formula & symmetry & method & result \\
\hline
LiCaSnN & #107 & DFT-r2SCAN & density of electronic states at ε$_{F}$ 0.22 per eV per atom \\
BaRh2Zn5 & Immm & DFT-r2SCAN & cell volume per atom 20.0 A^3/atom \\